DFT results

formula; space group; system; theory; remark; result
rhombohedral elemental antimony; -; -; r2SCAN+rVV10; doubtful; density of states within about 0.4 eV of the Fermi level 0.131 states/eV per atom
Ca3PdZn8; C2/m, No. 12; -; DFT-r2SCAN; -; density of states within about 0.4 eV of the Fermi level 0.396 states/eV per atom
La2Zn5Sn; P21/m, No. 11; Ca_La (15-fold site), 1 out of 8; DFT-r2SCAN; -; density of states within about 0.4 eV of the Fermi level 0.439 states/eV per atom
Au3Ag3Al2; P-62m; Hg substituting for Au, 1 in 9; r2SCAN-L; -; density of states within about 0.4 eV of the Fermi level 0.230 states/eV per atom
TiVRuSn; F-43m, No. 216; Fe_Ru, 1 out of 8; DFT-r2SCAN; -; "density of states within about 0.4 eV of the Fermi level 0.201 states/eV per atom; spin polarisation near the Fermi level -74.72 %; net spin moment of the cell 23.94 μB; largest spin moment on one atom 2.421 μB"
Sc4Ir7Ge6; Im-3m, No. 229; -; r2SCAN+SOC; -; density of states within about 0.4 eV of the Fermi level 0.391 states/eV per atom
Ti5Mo3N4; Pmm2, No. 25; Va_N× (next to 5 Mo and 1 Ti), 24 atoms per supercell; DFT-HSE06; -; density of states within about 0.4 eV of the Fermi level 0.414 states/eV per atom
HfTa3C2; P-3m1, No. 164; Ti_Hf, 1 out of 6; r2SCAN+SOC; -; density of states within about 0.4 eV of the Fermi level 0.479 states/eV per atom
Ba2V2O5; P4/mmm; -; DFT-r2SCAN; -; density of states within about 0.4 eV of the Fermi level 0.537 states/eV per atom
Sc2CrC2; C2/m, No. 12; substitutional vanadium impurity at the Cr site, 1 out of 6; DFT-PBEsol; -; density of states within about 0.4 eV of the Fermi level 0.611 states/eV per atom
MnMo11Ru4C8N8; P3m1, No. 156; -; DFT-HSE06; -; density of states within about 0.4 eV of the Fermi level 0.385 states/eV per atom
Mn2Fe4Pt3Ni3; P4mm, No. 99; -; rMS-RPBEl; -; "density of states within about 0.4 eV of the Fermi level 0.680 states/eV per atom; spin polarisation near the Fermi level -40.43 %; largest spin moment on one atom 3.629 μB"
Be2Re; P63/mmc, No. 194; -; DFT-PBEsol; -; density of states within about 0.4 eV of the Fermi level 0.312 states/eV per atom
TaNb6In; Pm-3; neutral Ta vacancy, 32-atom cell; DFT-HSE06; -; density of states within about 0.4 eV of the Fermi level 0.860 states/eV per atom
TaNb2WP4; Pmm2; neutral Ta-on-Nb antisite (site 1 of 2), 32-atom cell; DFT-PBEsol; -; density of states within about 0.4 eV of the Fermi level 0.322 states/eV per atom
SrNi4O8; R-3m, No. 166; Pd_Ni (site 1 of 2), 1 out of 8; DFT-PBEsol; -; "density of states within about 0.4 eV of the Fermi level 0.476 states/eV per atom; spin polarisation near the Fermi level 46.67 %; net spin moment of the cell 3.974 μB; largest spin moment on one atom 0.779 μB"
TaIrSi; Pnma; -; AM05; -; density of states within about 0.4 eV of the Fermi level 0.313 states/eV per atom
Mg4NiZn; Fmmm, No. 69; Sn_Zn, 1 out of 4; DFT-r2SCAN; -; density of states within about 0.4 eV of the Fermi level 0.373 states/eV per atom
Au5Ag6Cu; Immm, No. 71; Va_Au× (site 3 of 3), 36 atoms per supercell; DFT (LDA); -; density of states within about 0.4 eV of the Fermi level 0.271 states/eV per atom
Ni4AgAuSn8; C2/m, No. 12; -; DFT-PBEsol; -; "density of states within about 0.4 eV of the Fermi level 0.379 states/eV per atom; energy of mixing from Ni2AuSn4 and Ni2AgSn4 in the R-3m structure 0.796 meV/atom"
Fe5Ge; P-3m1, No. 164; -; DFT-PBEsol; -; "density of states within about 0.4 eV of the Fermi level 0.851 states/eV per atom; spin polarisation near the Fermi level -7.88 %; largest spin moment on one atom 2.412 μB"
LiPtIn2; Fm-3m; -; DFT-r2SCAN; -; density of states within about 0.4 eV of the Fermi level 0.220 states/eV per atom
AgCuAl6; Fm-3m; neutral O interstitial, 32-atom cell; LDA+U; -; density of states within about 0.4 eV of the Fermi level 0.351 states/eV per atom
CaCuPtGe2; I-4m2; neutral Pt-on-Ge antisite, 25-atom cell; HISS; -; density of states within about 0.4 eV of the Fermi level 0.323 states/eV per atom